First-principles data

- Ga₂Fe₂Ac₃LaO₁₂ (space group R32): DFT (r2SCAN) highest magnetic moment on any atom 3.83 Bohr magnetons, μ0M 0.00 T, E(lowest non-FM order) − E(FM) -187 meV per magnetic atom
- (010) HfMnLa₂O₆ surface (space group P2₁/c): DFT (r2SCAN) (remark: on (010), next to La and O) Ea(H₂(g) dissociative adsorption, r2SCAN) 0.38 eV, r2SCAN transition-state energy for H₂ dissociation 0.38 eV
- (201̄) VZr₂CrN₄ surface (space group Cm): DFT (r2SCAN) specific surface energy 1.88 J m-2
- TiCu₄S₄ (space group P4̄3m): r2SCAN+rVV10 bulk modulus B 87 GPa